* 4H-SiC:Al (P63mc, [Al] = 1.3×10²¹ cm⁻³, 2.78% of C sites), periodic array of neutral dopants, site beside 4 Si (quasi-cubic), at the undoped r2SCAN lattice, site symmetry 3m, no spin-orbit coupling: LAK on r²SCAN geometries (remark: not checked against measurements; another form is close in energy, and other methods may prefer it) band velocity relative to the undoped band's (corrected for the array's band folding, valence band, at the level that one hole per dopant would reach) 0.95, spectral weight kept by the valence band after unfolding, at the nominal E<sub>F</sub> for one hole per dopant 75 %, share of the band on Al (valence band, at the level that one hole per dopant would reach) 0.3 %, share of the band on the replaced atom before doping (valence band, at the level that one hole per dopant would reach) 1.9 %
* SiGe (F-43m) with P on 0.926% of the Ge sites (2.2×10²⁰ cm⁻³), ordered alloy, periodic array of neutral dopants, at the undoped r2SCAN lattice, no spin-orbit coupling: LAK on r²SCAN geometries (remark: not checked against measurements) carrier group velocity at the Fermi surface divided by that of the pristine host band, corrected for the array's zone folding 0.96, unfolded spectral weight at the Fermi level 92 %, contribution of phosphorus orbitals to the band on the Fermi surface (FS) 2.8 %, wavefunction weight of the undoped band on the replaced atom at k<sub>F</sub> 0.5 %
* 3C-SiC:Sn (F-43m, 1.56% of Si sites, [Sn] = 7.6×10²⁰ cm⁻³), periodic array of neutral dopants, at the undoped r2SCAN lattice, no spin-orbit coupling: LAK on r²SCAN geometries (remark: not checked against measurements) v<sub>doped</sub>/v<sub>undoped</sub> (conduction band velocity, supercell folding corrected, at the filling level for one electron per dopant) 1, unfolded conduction-band spectral weight at the Fermi level expected for one electron per dopant 99 %, contribution of tin orbitals to the conduction band at the hypothetical Fermi surface for one electron per dopant 1.9 %, contribution of the replaced host atom to the conduction band before doping, at the Fermi level for one electron per dopant 1.2 %
* Ce-substituted InGaZnO<sub>4</sub> (R3m, 25% of the Ga sublattice, 3.1×10²¹ cm⁻³), crystal with Ga and Zn in separate layers, periodic array of neutral dopants, at the undoped r2SCAN lattice, no spin-orbit coupling: HSE06 on r²SCAN geometries (remark: not checked against measurements) v<sub>doped</sub>/v<sub>undoped</sub> (conduction band velocity, supercell folding corrected, at the filling level for one electron per dopant) 0.99, unfolded conduction-band spectral weight at the Fermi level expected for one electron per dopant 75 %, contribution of cerium orbitals to the conduction band at the hypothetical Fermi surface for one electron per dopant 8.1 %, contribution of the replaced host atom to the conduction band before doping, at the Fermi level for one electron per dopant 4.3 %
* Ge-doped GaN (P63mc, 2.78% of Ga sites substituted, 1.2×10²¹ cm⁻³), periodic array of neutral dopants, at the undoped r2SCAN lattice, no spin-orbit coupling: LAK on r²SCAN geometries (remark: not checked against measurements) carrier group velocity at the Fermi surface divided by that of the pristine host band, corrected for the array's zone folding 1, unfolded spectral weight at the Fermi level 96 %, contribution of germanium orbitals to the band on the Fermi surface (FS) 3.1 %, wavefunction weight of the undoped band on the replaced atom at k<sub>F</sub> 1.0 %
* Hf-substituted InGaZnO<sub>4</sub> (R3m, 25% of the Zn sublattice, 3.1×10²¹ cm⁻³), crystal with Ga and Zn in separate layers, periodic array of neutral dopants, at the undoped r2SCAN lattice, no spin-orbit coupling: r²SCAN (remark: not checked against measurements) carrier group velocity at the Fermi surface divided by that of the pristine host band, corrected for the array's zone folding 0.98, unfolded spectral weight at the Fermi level 92 %, contribution of hafnium orbitals to the band on the Fermi surface (FS) 2.5 %, wavefunction weight of the undoped band on the replaced atom at k<sub>F</sub> 1.9 %
* 3C-SiC (F-43m) with Ge on 3.7% of the Si sites (1.8×10²¹ cm⁻³), periodic array of neutral dopants, at the undoped r2SCAN lattice, no spin-orbit coupling: LAK on r²SCAN geometries (remark: not checked against measurements) v<sub>doped</sub>/v<sub>undoped</sub> (conduction band velocity, supercell folding corrected, at the filling level for one electron per dopant) 1, unfolded conduction-band spectral weight at the Fermi level expected for one electron per dopant 99 %, contribution of germanium orbitals to the conduction band at the hypothetical Fermi surface for one electron per dopant 2.7 %, contribution of the replaced host atom to the conduction band before doping, at the Fermi level for one electron per dopant 2.6 %
* heavily Al-doped ZnO (P6₃mc) at a doping level of 8.8×10²⁰ cm⁻³ (2.08% of Zn replaced), periodic array of neutral dopants, at the undoped r2SCAN lattice, no spin-orbit coupling: r²SCAN (remark: not checked against measurements) carrier group velocity at the Fermi surface divided by that of the pristine host band, corrected for the array's zone folding 1, unfolded spectral weight at the Fermi level 99 %, contribution of aluminum orbitals to the band on the Fermi surface (FS) 0.4 %, wavefunction weight of the undoped band on the replaced atom at k<sub>F</sub> 0.9 %
* diamond (Fd-3m) with B_C defects at a concentration of 2.8×10²¹ cm⁻³ (site fraction 1.56%), periodic array of neutral dopants, at the undoped r2SCAN lattice, no spin-orbit coupling: HSE06 on r²SCAN geometries (remark: not checked against measurements) carrier group velocity at the Fermi surface divided by that of the pristine host band, corrected for the array's zone folding 1, unfolded spectral weight at the Fermi level 90 %, contribution of boron orbitals to the band on the Fermi surface (FS) 5.4 %, wavefunction weight of the undoped band on the replaced atom at k<sub>F</sub> 1.6 %
* ZnO (P63mc) with Zr on 1.39% of the Zn sites (5.9×10²⁰ cm⁻³), periodic array of neutral dopants, at the undoped r2SCAN lattice, no spin-orbit coupling: r²SCAN (remark: not checked against measurements) carrier group velocity at the Fermi surface divided by that of the pristine host band, corrected for the array's zone folding 0.99, unfolded spectral weight at the Fermi level 98 %, contribution of zirconium orbitals to the band on the Fermi surface (FS) 0.5 %, wavefunction weight of the undoped band on the replaced atom at k<sub>F</sub> 0.6 %
* Si<sub>3</sub>Ge (P-4m2) doped with indium to 3.8×10²⁰ cm⁻³ (1.04% of the silicon sites), ordered alloy, periodic array of neutral dopants, site beside 2 Si and 2 Ge, at the undoped r2SCAN lattice, site symmetry mm2, no spin-orbit coupling: TASK on r²SCAN geometries (remark: not checked against measurements; another form is close in energy, and other methods may prefer it) carrier group velocity at the Fermi surface divided by that of the pristine host band, corrected for the array's zone folding 0.91, unfolded spectral weight at the Fermi level 75 %, contribution of indium orbitals to the band on the Fermi surface (FS) 6.8 %, wavefunction weight of the undoped band on the replaced atom at k<sub>F</sub> 0.7 %
* bulk Ge (Fd-3m) containing Si_Ge defects at a site fraction of 1.85% (8.1×10²⁰ cm⁻³), periodic array of neutral dopants, at the undoped r2SCAN lattice, no spin-orbit coupling, conduction band edge taken at L: LAK on r²SCAN geometries (remark: not checked against measurements) v<sub>doped</sub>/v<sub>undoped</sub> (conduction band velocity, supercell folding corrected, at the filling level for one electron per dopant) 0.99, unfolded conduction-band spectral weight at the Fermi level expected for one electron per dopant 99 %, contribution of silicon orbitals to the conduction band at the hypothetical Fermi surface for one electron per dopant 1.8 %, contribution of the replaced host atom to the conduction band before doping, at the Fermi level for one electron per dopant 1.9 %
* bulk Si (Fd-3m) containing B_Si defects at a site fraction of 1.85% (9.2×10²⁰ cm⁻³), periodic array of neutral dopants, at the undoped r2SCAN lattice, no spin-orbit coupling: HSE06 on r²SCAN geometries (remark: not checked against measurements) carrier group velocity at the Fermi surface divided by that of the pristine host band, corrected for the array's zone folding 1.01, unfolded spectral weight at the Fermi level 99 %, contribution of boron orbitals to the band on the Fermi surface (FS) 2.5 %, wavefunction weight of the undoped band on the replaced atom at k<sub>F</sub> 1.9 %
* GaAs (F-43m) with Ge replacing 3.7% of the As atoms (8.1×10²⁰ cm⁻³), periodic array of neutral dopants, at the undoped r2SCAN lattice, no spin-orbit coupling: LAK on r²SCAN geometries (remark: not checked against measurements) carrier group velocity at the Fermi surface divided by that of the pristine host band, corrected for the array's zone folding 1, unfolded spectral weight at the Fermi level 85 %, contribution of germanium orbitals to the band on the Fermi surface (FS) 10 %, wavefunction weight of the undoped band on the replaced atom at k<sub>F</sub> 2.6 %
* In<sub>2</sub>O<sub>3</sub>:Si (Ia-3, 6.25% of In sites, [Si] = 1.9×10²¹ cm⁻³), periodic array of neutral dopants, site beside 6 O, at the undoped r2SCAN lattice, site symmetry -3, no spin-orbit coupling: TASK on r²SCAN geometries (remark: not checked against measurements; another form is close in energy, and other methods may prefer it) carrier group velocity at the Fermi surface divided by that of the pristine host band, corrected for the array's zone folding 0.97, unfolded spectral weight at the Fermi level 93 %, contribution of silicon orbitals to the band on the Fermi surface (FS) 1.1 %, wavefunction weight of the undoped band on the replaced atom at k<sub>F</sub> 3.4 %
* Sb-doped SiGe (F-43m, 6.25% of Ge sites substituted, 1.5×10²¹ cm⁻³), ordered alloy, periodic array of neutral dopants, at the undoped r2SCAN lattice, no spin-orbit coupling: TASK on r²SCAN geometries (remark: not checked against measurements) carrier group velocity at the Fermi surface divided by that of the pristine host band, corrected for the array's zone folding 1.01, unfolded spectral weight at the Fermi level 95 %, contribution of antimony orbitals to the band on the Fermi surface (FS) 8.1 %, wavefunction weight of the undoped band on the replaced atom at k<sub>F</sub> 3.2 %
* SiC (polytype 3C, space group F-43m, dopant Ga, C-site dopant occupancy 3.7%, concentration 1.8×10²¹ cm⁻³), periodic array of neutral dopants, at the undoped r2SCAN lattice, no spin-orbit coupling: r²SCAN (remark: not checked against measurements) band velocity relative to the undoped band's (corrected for the array's band folding, valence band, at the level that one hole per dopant would reach) 0.80, spectral weight kept by the valence band after unfolding, at the nominal E<sub>F</sub> for one hole per dopant 66 %, share of the band on Ga (valence band, at the level that one hole per dopant would reach) 2.2 %, share of the band on the replaced atom before doping (valence band, at the level that one hole per dopant would reach) 2.7 %
* β-phase Ga<sub>2</sub>O<sub>3</sub> (C2/m) doped on O sites to F/(F + O) = 1.11 at.% (6.3×10²⁰ F atoms/cm³), periodic array of neutral dopants, site beside 3 Ga (1 of them tetrahedral), at the undoped r2SCAN lattice, site symmetry m, no spin-orbit coupling: LAK on r²SCAN geometries (remark: not checked against measurements; another form is close in energy, and other methods may prefer it) carrier group velocity at the Fermi surface divided by that of the pristine host band, corrected for the array's zone folding 1, unfolded spectral weight at the Fermi level 98 %, contribution of fluorine orbitals to the band on the Fermi surface (FS) 0.4 %, wavefunction weight of the undoped band on the replaced atom at k<sub>F</sub> 0.5 %
* Si-substituted R3m InGaZnO<sub>4</sub> (Ga-site fraction 6.25%, dopant density 7.7×10²⁰ cm⁻³), crystal with Ga and Zn in separate layers, periodic array of neutral dopants, at the undoped r2SCAN lattice, no spin-orbit coupling: TASK on r²SCAN geometries (remark: not checked against measurements) carrier group velocity at the Fermi surface divided by that of the pristine host band, corrected for the array's zone folding 1, unfolded spectral weight at the Fermi level 99 %, contribution of silicon orbitals to the band on the Fermi surface (FS) 0.5 %, wavefunction weight of the undoped band on the replaced atom at k<sub>F</sub> 1.1 %
* Si (Fd-3m) with Bi on 1.85% of the Si sites (9.2×10²⁰ cm⁻³), periodic array of neutral dopants, at the undoped r2SCAN lattice, no spin-orbit coupling: HSE06 on r²SCAN geometries (remark: not checked against measurements) carrier group velocity at the Fermi surface divided by that of the pristine host band, corrected for the array's zone folding 1, unfolded spectral weight at the Fermi level 94 %, contribution of bismuth orbitals to the band on the Fermi surface (FS) 5.5 %, wavefunction weight of the undoped band on the replaced atom at k<sub>F</sub> 1.9 %
* bulk Ge (Fd-3m) containing Sn_Ge defects at a site fraction of 1.56% (6.8×10²⁰ cm⁻³), periodic array of neutral dopants, at the undoped r2SCAN lattice, no spin-orbit coupling, conduction band edge taken at L: r²SCAN (remark: not checked against measurements) v<sub>doped</sub>/v<sub>undoped</sub> (conduction band velocity, supercell folding corrected, at the filling level for one electron per dopant) 1, unfolded conduction-band spectral weight at the Fermi level expected for one electron per dopant 98 %, contribution of tin orbitals to the conduction band at the hypothetical Fermi surface for one electron per dopant 0.8 %, contribution of the replaced host atom to the conduction band before doping, at the Fermi level for one electron per dopant 1.6 %
* SiGe (F-43m) with In on 1.56% of the Si sites (3.7×10²⁰ cm⁻³), ordered alloy, periodic array of neutral dopants, at the undoped r2SCAN lattice, no spin-orbit coupling: TASK on r²SCAN geometries (remark: not checked against measurements) carrier group velocity at the Fermi surface divided by that of the pristine host band, corrected for the array's zone folding 0.93, unfolded spectral weight at the Fermi level 81 %, contribution of indium orbitals to the band on the Fermi surface (FS) 5.1 %, wavefunction weight of the undoped band on the replaced atom at k<sub>F</sub> 0.6 %
* Sn-doped GaAs (F-43m, 6.25% of Ga sites substituted, 1.4×10²¹ cm⁻³), periodic array of neutral dopants, at the undoped r2SCAN lattice, no spin-orbit coupling: r²SCAN (remark: not checked against measurements) carrier group velocity at the Fermi surface divided by that of the pristine host band, corrected for the array's zone folding 0.99, unfolded spectral weight at the Fermi level 85 %, contribution of tin orbitals to the band on the Fermi surface (FS) 12 %, wavefunction weight of the undoped band on the replaced atom at k<sub>F</sub> 3.9 %
* 3C-SiC:Ga (F-43m, 0.926% of C sites, [Ga] = 4.5×10²⁰ cm⁻³), periodic array of neutral dopants, at the undoped r2SCAN lattice, no spin-orbit coupling: TASK on r²SCAN geometries (remark: not checked against measurements) band velocity relative to the undoped band's (corrected for the array's band folding, valence band, at the level that one hole per dopant would reach) 0.97, spectral weight kept by the valence band after unfolding, at the nominal E<sub>F</sub> for one hole per dopant 79 %, share of the band on Ga (valence band, at the level that one hole per dopant would reach) 0.4 %, share of the band on the replaced atom before doping (valence band, at the level that one hole per dopant would reach) 0.7 %